Simulation summary

At the HSE06 (relaxed in HSE06) level, interstitial O in amorphous InGaZnO4 of low density (4.75 g/cm³) (at a site where it rests at charge 0 as a peroxide ion, with O bonded to Ga at 1.90 Å, In at 2.28 Å, and O bonded to Zn at 2.15 Å, In at 2.25 Å, In at 2.26 Å) (remark: a learned potential made the glass; not checked against measurements, and a related check on crystals missed; one site in one model; includes a lasting rearrangement of the glass) shows a transition level below conduction band (-1/-2) of 1.54 eV, a transition level above valence band (0/-2) of 1.49 eV and a transition level above valence band (-1/-2) of 1.10 eV.